Calculated properties

| formula | space group | system | theory | remark | result |
|---|---|---|---|---|---|
| Ag3Sn4 | R-3m | - | SevenNet-l3i5 (machine-learned potential) | - | E_form 0.0 eV/atom |
| ZrNH | #216 | - | hybrid DFT (HSE06) | - | mean atomic volume 10 Å³/atom |
| CaZnAl₂ | #166 | - | DFT-LDA | - | mean atomic volume 20 Å³/atom |
| MgZn5S3Se3 | P3m1 | - | DFT (r2SCAN) | - | lowest optical-branch frequency at the BZ center (negative for an imaginary mode) 32.90 1/cm |
| η-AuSn₄ | #68 | -0.8% uniaxial strain along [100] | PET-OMAD-S (machine-learned potential) | without LO-TO splitting | highest-frequency Γ mode without LO–TO splitting 140 1/cm |
| TiNi5 | Cmmm | -2% uniaxial strain along [001] | DFT (r2SCAN) | - | near-Fermi-level density of states (DOS, window half-width ≈ 0.2 eV) 1.029 states/eV per atom; strain energy 2.096 meV atom⁻¹; uniaxial stress (tension positive) -3.020 GPa |
| CrSnO₂ | #194 | +1.5% biaxial strain in the (11-20) plane | DFT (PBEsol) | - | maximum local spin moment 2.554 μ_B; strain energy 4.815 meV atom⁻¹; mean in-plane stress σ_∥ (positive = tensile) 4.021 GPa |
| In5PSb4 | R3m | - | PET-OMAD-S (machine-learned potential) | - | elastic constant C44 18.41 GPa; ν_H 0.298; hardness (Vickers, empirical estimate) 3.095 GPa; longitudinal acoustic velocity (polycrystalline average) 3.583 km s⁻¹; v_t (polycrystal) 1.921 km s⁻¹; Debye characteristic temperature from elastic data 199.8 K |
| ZrCo2Sb2 | I4/mmm | - | DFT (PBEsol) | without LO-TO splitting | highest-frequency Γ mode without LO–TO splitting 289 1/cm |
| GeSi₁₀C | #156 | -1% biaxial strain in the (0001) plane | DFT (PBEsol) | - | lowest optical-branch frequency at the BZ center (negative for an imaginary mode) 63.72 1/cm |
| W₃Ru | #223 | - | WC | doubtful: it includes the strain energy of another functional's geometry | E_form 0.1 eV/atom |
| CuAg2Pd | I4/mmm | - | DFT (PBEsol) | - | near-Fermi-level density of states (DOS, window half-width ≈ 0.2 eV) 0.303 states/eV per atom; VRH shear modulus G 39.87 GPa; Hill Young's modulus E_H 109.8 GPa; elastic constant C11 171.2 GPa; elastic constant C12 137.2 GPa; elastic constant C13 133.4 GPa |